First-principles data

With r²SCAN, we obtain for the (010) face of intermetallic LaIrZn (Pnma) (8.3 Å film) a density of states within about 0.2 eV of the Fermi level of 0.403 states/eV per atom.